{"compound": "bare (10-10) facet of hexagonal wurtzite ZnO", "system": "C atom (in C2H5Zn; bonded to 3 H and C) of the adsorbed product of the step ZnEt2 → ZnEt* + Et*, adsorption density 0.75 nm⁻²", "method": "HSE06 ΔSCF on r2SCAN+rVV10 geometries", "remark": "its lab check passed, but had no case like this; the product may have lower forms", "core-level C 1s binding energy (from the vacuum level of the adsorbate-free surface, calibrated to one measured line) [eV]": 290.08}
{"compound": "an N dangling bond (backed by two Si) with O in place of the N near the interface of Si2N2O on Si(001)", "system": "3.2 Å into the amorphous Si2N2O from interface 2", "method": "HSE", "remark": "one site in one model; not checked against measurements", "passivation reaction energy (negative if exothermic) exchanging atoms with O2 molecules and N2 molecules (Fermi level at mid-gap of Si) [eV]": -4.59}
{"compound": "reaction Mo((CH3)3CN)2(N(CH3)2)2* → Mo((CH3)3CN)(N(CH3)2)2* + (CH3)3CN* on Si-terminated tetragonal MoSi2(112) precovered with 2.4 N(CH3)2 per nm²", "system": "simulation cell of 1.65 nm² in the surface plane", "method": "r2SCAN+rVV10//rev-vdW-DF2", "remark": "the same calculation in rev-vdW-DF2 missed its lab check on clean surfaces' barriers; the surface itself rearranges; the layer rearranges into a higher form than its reference, and a lower one may exist", "activation barrier from the adsorbed reactant [eV]": 2.21, "energy of the transition state relative to the gas-phase reactant [eV]": -0.46}
{"compound": "bare Pt(111)", "system": "C atom (in CH2O; bonded to 2 H and O, and to Pt of the surface) of the adsorbed product of the step OMe* → H2C=O* + H* (earlier: OMe is adsorbed alone), coverage 0.94 per nm²", "method": "RPBE ΔSCF on r2SCAN+rVV10 geometries", "remark": "the program warned about the relaxation's electronic state; the product may have lower forms", "core-level C 1s binding energy (from the Fermi level, calibrated to one measured line) [eV]": 284.59}
{"compound": "hydroxylated monoclinic ZrO2(-111) with 2.3 terminal OH, 2.3 bridging OH and 2.3 H2O per nm²", "system": "reaction O-H* + Ti(OiPr)4 → O-Ti(OiPr)3* + iPrOH (first ligand exchange), 1.33 nm² slab cell", "method": "transition-state theory on HSE06-D3(BJ)//r2SCAN+rVV10", "remark": "r2SCAN+rVV10 missed its lab check on barriers; the products lie above the transition state", "log10 of the rate constant of crossing the barrier in s⁻¹ (from the adsorbed state, 100 °C)": 3.6, "log10 of the rate constant of crossing the barrier in s⁻¹ (from the adsorbed state, 200 °C)": 5.6, "log10 of the rate constant of crossing the barrier in s⁻¹ (from the adsorbed state, 300 °C)": 6.9, "log10 of the rate constant of crossing the barrier in s⁻¹ (from the adsorbed state, 400 °C)": 7.8}
{"compound": "amorphous In-Ga-Zn-O (In:Ga:Zn = 3:2:1)", "system": "O atom (bonded to 2 In and 2 Ga; to 1 In and 2 Ga without the defect; 2.55 Å from the defect) at an O vacancy (charge 0; the missing O was bonded to 2 In and 2 Ga; nearest metals Ga at 1.7 Å, Ga at 1.8 Å, In at 2.0 Å, In at 2.4 Å and In at 3.5 Å)", "method": "r²SCAN", "remark": "such values missed their lab check; a learned potential made the glass; includes a lasting rearrangement of the glass", "quadrupole coupling C_Q of ¹⁷O [MHz]": -3.53, "field-gradient asymmetry η": 0.20}
{"compound": "Re transport along the Σ11 (113)/[1-10] symmetric tilt grain boundary in face-centred cubic Rh", "method": "RPBE", "remark": "the same calculation in r2SCAN missed its lab check", "energy of the substitutional Re above the most stable state of Re there [eV]": 0.00, "energy of the pair of substitutional Re and a vacancy on Rh sites above the most stable state of Re there [eV]": 1.40}
{"compound": "4H-silicon carbide", "system": "Ge(Si)-B(Si), 4H polytype, charge -1, on the Si site with 4 C at 1.89 to 1.90 Å, atom: B with 4 C at 1.74 to 1.79 Å, part of the defect", "method": "r2SCAN ΔSCF", "remark": "such values missed their lab check, which had only other elements", "core-level B 1s binding-energy shift (relative to B on Si's site at charge -1) [eV]": -0.03, "initial-state part of the B 1s shift (relative to B on Si's site at charge -1) [eV]": -0.05, "final-state (screening) part of the B 1s shift (relative to B on Si's site at charge -1) [eV]": 0.02}
{"compound": "H/Si(110) (1 ML, one H on each top Si)", "system": "surface Si atom (bonded to Si, and to 3 F of the adsorbate; 2.3 Å above the adsorbate-free surface's top heavy atom) beside reacted ClF3 (split into Cl (on Si) and 3 × F (on Si)), adsorption density 0.80 nm⁻²", "method": "PBEsol ΔSCF on r2SCAN+rVV10 geometries", "remark": "other products may be lower", "core-level Si 2p3/2 binding energy (from the vacuum level of the adsorbate-free surface, calibrated to one measured line) [eV]": 107.30, "core-level Si 2p3/2 binding-energy shift (relative to the substrate's own line) [eV]": 3.28}
{"compound": "gaseous Ta(OH)", "system": "name: hydroxotantalum", "method": "binary-encounter-Bethe (BEB) theory on G0W0 levels//ωB97X-D3(BJ)", "remark": "not checked against measurements", "peak total electron-impact ionization cross section [Å²]": 9.46, "electron energy at the peak of the ionization cross section [eV]": 55}
{"compound": "GaAs (gallium(III) arsenide)", "system": "O(As)-B(Ga), charge 0, spin 1/2, about C3v symmetry, nucleus: Ga with 4 As at 2.45 to 2.46 Å, 6.51 Å from the atom with the most spin, mean of 3 alike", "method": "r2SCAN on HSE06 geometries", "remark": "this charge is never the stable one", "net spin on the atom (in its Voronoi cell) [electrons]": 0.002}
{"compound": "the sublimation 1/2 Ag2(C10H19N2)2(s) → AgC10H19N2(g) (C10H19N2 has SMILES CC(C)(C)N=C1CCC(C)(C)[N-]1)", "system": "molecular crystal, space group P21/c, 2 formula units per primitive cell", "method": "PBE0-D4//rev-vdW-DF2", "remark": "the same calculation in rev-vdW-DF2 missed its lab check on differences between like compounds", "sublimation enthalpy at 298 K [kJ/mol]": 238.0}